{"formula": "thermal ALD of Mo on Mo(321) from MoH2Cp2, then HCOOH", "case": "doses: 10 Pa for 2 s then 100 Pa for 10 s, with 5 s purges", "xc": "a mean-field microkinetic model on optB88-vdW//rev-vdW-DF2 (worse than guessing on published processes)", "remark": "this model missed its lab check; every site acts as a step edge in the model; the precursor already loosens a ligand as it lands; the model has no sink for the precursor's carbon, so any that stays limits growth; saturation is unsure, as dense layers rebuild the surface; no growth of Mo, with solid C favoured; that may be false, as this functional puts deposition too far uphill; deposition starts late, within 200 more cycles", "net Mo growth per cycle (400 °C) [atoms/nm²]": 0.00}
{"formula": "MoSi2 film grown by thermal ALD from successive MoF5, SiHCl3 and H2 exposures, in that order, on Si-terminated tetragonal-phase MoSi2(112)", "case": "doses: 10 Pa for 2 s then 100 Pa for 10 s then 100 Pa for 10 s, with 5 s purges", "xc": "a mean-field microkinetic model on rev-vdW-DF2 (worse than guessing on published processes)", "remark": "this model missed its lab check; growth from the precursor alone may be false; saturation is unsure, as dense layers rebuild the surface; by-products leave only because the model's crowding weakens their binding; unlimited, CVD-like growth from an endless supply of gas, off the film's composition; the outcome rests on a by-product's vapour pressure, which is very unsure", "net Mo growth per cycle (100 °C) [atoms/nm²]": 2100, "net Si growth per cycle (100 °C) [atoms/nm²]": 0.00}